Simulation summary

Calculations on a free-standing 2D crystal of hafnium zirconium sulfide (HfZrS4) (#12) (1-layer slab) with r2SCAN+D3(BJ) yield a mean nearest-neighbour distance of 2.542 Å, a height difference Δz between the highest and lowest atoms of 2.881 Å, a lattice parameter a of 3.652 Å and a b of 6.324 Å.